Calculated properties

compound; theory; result
SiHF3(ads) on Ir(111); rev-vdW-DF2; "r_max(F–Si), adsorbate-internal bonds 1.59 Å; intramolecular Si–H bond length of the adsorbed species 1.47 Å"
SiF4 adsorbed on the Si-terminated Mo3Si(110) surface; rev-vdW-DF2; r_max(F–Si), adsorbate-internal bonds 1.58 Å
SiHF3 on the Ni/Si-terminated (111) surface of NiSi; rev-vdW-DF2; "r_max(F–Si), adsorbate-internal bonds 1.59 Å; intramolecular Si–H bond length of the adsorbed species 1.47 Å"